DFT results

K2SeSO8 (P1) / rSCAN (remark: doubtful: it includes the strain energy of another functional's geometry) / formation energy from the elements: -1.28 eV per atom
CuInY (No. 107) / r2SCAN meta-GGA / formation energy from the elements: -0.28 eV per atom
ZnCuAgSiTe<sub>3</sub>Se (No. 1) / DFT-LDA / formation energy from the elements: -0.16 eV per atom
InZn<sub>2</sub>Ca (No. 123) / PET-OMAD-S (machine-learned potential) / formation energy from the elements: -0.16 eV per atom
CdHgZn2Te4 (P-42m) / DFT (PBEsol) / formation energy from the elements: -0.32 eV per atom
HgCuNaGeSSe<sub>3</sub> (No. 1) / HSE06 hybrid DFT / formation energy from the elements: -0.51 eV per atom
MgCd<sub>4</sub>S<sub>5</sub> (No. 160) / WC (remark: doubtful: it includes the strain energy of another functional's geometry) / formation energy from the elements: -0.80 eV per atom
calcium disulfide (CaS<sub>2</sub>) (No. 15) / mBEEF / formation energy from the elements: -1.49 eV per atom
SnCu<sub>3</sub> (No. 139) / PET-MAD-S 1.6 (machine-learned potential) / formation energy from the elements: 0.07 eV per atom; vs experimental value: SnCu3 (ε): formation enthalpy -30 kJ/mol
silver gallium selenide (AgGaSe<sub>2</sub>) (No. 31) / HSE06 hybrid DFT (remark: doubtful: it includes the strain energy of another functional's geometry) / formation energy from the elements: -0.49 eV per atom; vs experimental value: AgGaSe2 (I-42d): formation enthalpy -239.4 kJ/mol, or -0.6203 eV/atom (298 K, EMF)
Cu<sub>2</sub>TlCsBrCl<sub>3</sub> (No. 1) / HSE06 hybrid DFT (remark: doubtful: it relaxed to a cell whose proportions differ from the given one's by over 8%) / formation energy from the elements: -1.11 eV per atom
Pd3Ni3CuAu2In3 (P-1) / r2SCAN meta-GGA / formation energy from the elements: -0.24 eV per atom
TiZrTa<sub>2</sub>N<sub>4</sub> (No. 156) / vdW-DF3-opt2 / formation energy from the elements: -1.59 eV per atom
V2PdCuS4 (P-3m1) / PET-MAD-S 1.6 (machine-learned potential) / formation energy from the elements: -0.82 eV per atom
4H-silicon carbide, initial space group P63mc / RPA@r2SCAN / formation energy from the elements: -0.34 eV per atom; vs experimental value: formation enthalpy -66.6 kJ/mol (4H)
Ag<sub>3</sub>RbSe<sub>2</sub> (No. 164) / PET-MAD-S 1.6 (machine-learned potential) / formation energy from the elements: -0.50 eV per atom
VTiB<sub>4</sub> (No. 71) / DFT (PBEsol) / formation energy from the elements: -0.96 eV per atom
Ga<sub>3</sub>In<sub>2</sub>P<sub>4</sub>As (No. 160) / DFT-LDA / formation energy from the elements: -0.28 eV per atom
InTiAg<sub>2</sub>O<sub>4</sub> (No. 12) / DFT-LDA (remark: not the ground state; doubtful: it includes the strain energy of another functional's geometry) / formation energy from the elements: -1.72 eV per atom
Al<sub>5</sub>GaAs<sub>5</sub>Sb (No. 156) / optB88-vdW (remark: doubtful: it includes the strain energy of another functional's geometry) / formation energy from the elements: -0.46 eV per atom
Sc6RhP2 (P-62m) / optB88-vdW / formation energy from the elements: -0.97 eV per atom
PtTa (No. 123) / RPA@r2SCAN / formation energy from the elements: -0.68 eV per atom
BaLuPd2Ga2 (P-3m1) / SCAN+rVV10 / formation energy from the elements: -0.85 eV per atom
Sr4AsBiO (I4mm) / DFT-LDA (remark: doubtful: it includes the strain energy of another functional's geometry) / formation energy from the elements: -1.68 eV per atom